| Crystal | Case | Theory | Remark | Result |
|---|---|---|---|---|
| α-GaN | platinum dopant on a gallium site, charge -1, spin 1, about C3v symmetry, nucleus: Ga with 4 N at 1.93 to 1.95 Å, 6.38 Å from the atom with the most spin, mean of 6 alike | HSE | the isotropic part lacks core polarization | isotropic ⁶⁹Ga hyperfine coupling a 2.90 MHz; axial ⁶⁹Ga hyperfine coupling b (A∥ = a + 2b) 0.25 MHz |
| third transition state in the aqueous oxidation of the Si-Si bond of Si(SiH3)F2-SiH3 (a cluster model of silicon) by H2O2 | 1 further explicit water, etchant at 1 mol/L, multistep oxidation; at this point: Si-O forms, Si-Si breaks, O-O breaks and H transfer | ωB97M-V/SMD//B3LYP-D4 | a structure keeps a stray imaginary mode | Si-Si Wiberg bond order (bond to the leaving group) 0.81; intrinsic atomic orbital charge on the central Si 1.23 e; intrinsic atomic orbital charge on the leaving Si 0.33 e |
| C vacancy near the interface of a SiO<sub>2</sub> layer on 4H-SiC(11-20) | 4H-SiC region, 2.3 Å from interface no. 1, 4 Si in the site's first coordination shell | HSE | one site in one model; the carrier is trapped on other atoms nearby; involves a charge that breaks a bond of the interface's own; this method missed its lab check | effective correlation energy U (charge +1) 1.05 eV; effective correlation energy U (charge 0) 1.03 eV; effective correlation energy U (charge -1) 0.76 eV |
| amorphous In-Ga-Zn oxide (In:Ga:Zn = 3:1:1) | O atom (neighbours In at 2.14 Å (which has 6 O), In at 2.20 Å (6 O), In at 2.20 Å (5 O), In at 2.24 Å (6 O)), defect-free, quenched sample 6 | LAK ΔSCF on r2SCAN geometries | not checked against measurements; a learned potential made the glass | core-level O 1s binding-energy shift (relative to its element's mean in the defect-free film) 0.30 eV |